Compound  Symmetry  Method  ε$_{1}$ at 633 nm  Imaginary permittivity ε″ at 633 nm
MgHf2N3  Pnma  r²SCAN  -2.0  2.2
Ca$_{3}$Zn$_{4}$Ga$_{4}$  Immm, #71  r²SCAN  -7.8  17
Mg$_{4}$Pt  Pbam, #55  r²SCAN  -20  14
Cu2ZnIn  P4/mmm  r²SCAN  -15  36
Zr2CBi2  R-3m  r2SCAN+rVV10  -2.4  21
Zr$_{6}$SnBi$_{2}$  P$\bar{6}$2m, #189  r²SCAN  -9.1  19
Zr$_{2}$Co$_{6}$C  Fm$\bar{3}$m, #225  r²SCAN  14  32
Sr5AuIn4  P4/mmm  r²SCAN  -7.9  9.3
Mg$_{6}$Zn$_{5}$Al  Cmmm, #65  r²SCAN  -20  15
BaPdGe3  Cmcm  r²SCAN  -1.4  14
YCoP  P6$_{3}$/mmc, #194  r²SCAN  -4.9  11
ruthenium monoboride  P$\bar{6}$m2, #187  r²SCAN  6.5  15